Computed values

Compound	System	Functional	Remark	log10 uptake-rate ratio, W(110) over Si3N4, at 250 °C (lower bound)	log10 uptake-rate ratio, W(110) over Si3N4, at 400 °C (lower bound)	Upper bound for the uptake rate on W(110) relative to that on Si3N4, as log10, at 250 °C	Upper bound for the uptake rate on W(110) relative to that on Si3N4, as log10, at 400 °C
uncovered W(110) vs. NH2/NH-terminated amorphous Si3N4 (4.3 and 4.3 per nm² respectively)	initial uptake of WCl5 after the inhibitor acetic acid (100 Pa; a layer with a one-molecule gap in each cell wherever it stays), precursor supplied at 10 Pa	transition-state theory on optB88-vdW//r²SCAN+rVV10 (no better than guessing on published processes)	r2SCAN+rVV10 missed its lab check on sticking probabilities; first steps on ideal surfaces, not a film's selectivity; one patch of a glass that a learned potential made; the limits are for a further step that takes 1 s or no time; the slab has a lower form; this approach missed its lab check on selectivity; uptake on Si3N4 is rough; uptake on W(110) is rough	-7.5	-5.7	-6.0	-4.6